| compound | space group | case | theory | lowest optical phonon at the zone centre (negative if imaginary) [cm⁻¹] |
|---|---|---|---|---|
| Hf2TiN2 | R-3m | +1.12% shear strain between [0001] and [1-100] | GGA-PBEsol | 78.21 |